{"formula": "lutetium tritelluride", "sg": "Cmcm", "xc": "r2SCAN+rVV10", "DOS(EF) [per eV per atom]": 0.20}
{"formula": "Ba6Pd2Pt", "sg": "Pnnm", "xc": "r²SCAN", "DOS(EF) [per eV per atom]": 0.42}
{"formula": "Zr4Rh2N", "sg": "Fd-3m", "xc": "r²SCAN", "DOS(EF) [per eV per atom]": 0.88}
{"formula": "KCe3S6", "sg": "P2_1/m", "xc": "r2SCAN+rVV10", "DOS(EF) [per eV per atom]": 1.04}